| compound | case | theory | remark | stable charge state at the VBM of amorphous InGaZnO4 [e] |
|---|---|---|---|---|
| V_O + N near the interface of a-SiO2 on a-InGaZnO4 (model 2) | d_int = 1.2 Å (in a-InGaZnO4, from interface #1) | HSE06 hybrid DFT | one site in one model; shallow levels aren't counted; the defect moves or rebonds away from this site; includes a wider rearrangement of the stack; a more oxidized form may be more stable; its depth differs with its charge | 5 |